First-principles data

| Crystal | Space group | System | Functional | Remark | Result |
|---|---|---|---|---|---|
| BeSiCS | - | 2D slab | HSE06 | doubtful | valence band maximum below the vacuum level 5.40 eV |
| MoReSe4 | - | sheet, +2% biaxial strain in its plane | PBEsol | - | average DOS within approximately ±0.2 eV of the Fermi level 0.500 states/eV per atom; energy relative to the unstrained structure 7.823 meV atom⁻¹; average in-plane stress σ2D (+ tensile, − compressive) 2.039 N/m |
| Pb3ZrTi2O9 | Pm, monoclinic | - | SevenNet-l3i5 (machine-learned potential) | - | lowest optical phonon frequency at Γ (imaginary shown as negative) 41.53 1/cm |
| Pd3Au | Pm-3m, cubic | in the unit cell of Cu3Au | r2SCAN | - | ⟨vF⟩ 3.724 10⁵ m/s |